Computed values

RuIr (R-3m, No. 166) by AM05 (remark: doubtful: it includes the strain energy of another functional's geometry) → energy per atom referenced to the P4/mmm structure 20.67 meV per atom
Ba2ZrTiO6 (P4mm) by WC (remark: doubtful: it includes the strain energy of another functional's geometry) → energy per atom referenced to the P4/mmm structure 6.32 meV per atom
PbSn (R-3m, No. 166), starting from the CuPt-type structure by PW91 (remark: doubtful: it includes the strain energy of another functional's geometry) → energy per atom referenced to the P4/mmm structure -101.7 meV per atom
PZT 50/50 (P4/mmm, No. 123), initial space group Cmmm by MS2 → energy per atom referenced to the P4/mmm structure 0.00 meV per atom
beta-silver bismuth selenide by revPBE+D3(BJ) → energy per atom referenced to the P4/mmm structure -110.4 meV per atom
Pb₂HfTiO₆ (P4/mmm, No. 123), Pmmm prior to relaxation by TPSS → energy per atom referenced to the P4/mmm structure 0.00 meV per atom
Ca₂ZrTiO₆ (Amm2, No. 38) by DFT (PBE) (remark: doubtful: it includes the strain energy of another functional's geometry) → energy per atom referenced to the P4/mmm structure -32.14 meV per atom
Sn₂ZrTiO₆ (P4mm, No. 99) by rSCAN (remark: doubtful: it includes the strain energy of another functional's geometry) → energy per atom referenced to the P4/mmm structure -140.4 meV per atom
CaSrSn₂O₆ (Amm2, No. 38) by r2SCAN+D3(BJ) (remark: doubtful: it includes the strain energy of another functional's geometry) → energy per atom referenced to the P4/mmm structure -1.62 meV per atom
LiCuH₂ (R-3m, No. 166), C2/m symmetry prior to optimization by r2SCAN+D3(BJ) (remark: doubtful: it includes the strain energy of another functional's geometry) → energy per atom referenced to the P4/mmm structure 9.31 meV per atom
BaCaZr₂O₆ (Imm2, No. 44) by rigid-ion Morse (force field) → energy per atom referenced to the P4/mmm structure -22.58 meV per atom
rocksalt indium arsenide by SCAN (remark: doubtful: it includes the strain energy of another functional's geometry) → energy per atom referenced to the P4/mmm structure -210.1 meV per atom